Task: estimate the r²SCAN result for the (100) surface plane of PbHfS₃ (lead hafnium sulfide) (Pnma, #62).
Answer: surface energy 0.6 J/m2

Task: estimate the HSE06 result for Ga₂Al₂Ge₄TeSe₃ (R3m, #160).
Answer: calculated least direct gap 1.18 eV and calculated band gap with spin-orbit coupling 1.09 eV

Q: What does HSE06 give for Sc3InO6 (Ia-3)?
A: The formation energy is -3.2 eV/atom.

Task: estimate the LAK result for ordered Sr₂Ge₀.₅Si₀.₅ (R3̄m, #166).
Answer: volume 38 Å³/atom

Q: What does r²SCAN give for CsCu₂NbO₄ (cesium copper niobium oxide) (I4/mcm, #140)?
A: The volume is 22 Å³/atom.

Task: estimate the r²SCAN result for DyTm3O6 (Ibca).
Answer: electronic permittivity by r2SCAN 3.74

Q: What does r²SCAN give for Na3Cd2SbO6 (C2/m)?
A: The voltage for the loosest Na atom is 4.07 V, the volume that the loosest Na atom takes up is 0.2 Å³, the binding energy of the loosest Na atom is 4.07 eV, the change of the cell's net moment with one Na atom removed is 1 μB and the voltage at which the first Na leaves is 4.07 V.

Task: estimate the r2SCAN+rVV10 result for ThSbF (I4₁md, #109).
Answer: volume 23 Å³/atom

Task: estimate the r2SCAN+rVV10 result for TlBa₂AlS₄ (thallium barium aluminum sulfide) (Pnma, #62).
Answer: shear modulus 15 GPa and Young's modulus 40 GPa

Q: What does HSE06 give for KY3Hf4Sb2Te2O24 (P-3)?
A: The calculated band gap is 5.1 eV.

Task: estimate the r2SCAN+U result for TiGeO₄ (Pmma, #51).
Answer: shear modulus 49 GPa and Young's modulus 137 GPa

Task: estimate the r2SCAN+rVV10 result for Li₂Rh₃Sn intermetallic (P3̄m1, #164).
Answer: net magnetic moment 0.0 μB/atom